1. AuGa2Te4 in P-42m: r2SCAN+rVV10 mean atomic volume 30.4 Å³ per atom
2. Sc5Co4Ir in P4/mmm: r²SCAN magnitude of the spin contribution to the cobalt magnetic moment in the presence of SOC 1.19 Bohr magnetons